DFT results

Task: estimate the PET-OMat-S (machine-learned potential) result for Hf₄NbVC₆ (hafnium niobium vanadium carbide) (space group C2/m, monoclinic).
Answer: V/N 11.7 Å³ per atom

Q: What does PBEsol give for ordered Ge₀.₆₂₅Si₀.₃₇₅ (space group P-4m2, tetragonal)?
A: The heat of formation is 0.01 eV per atom.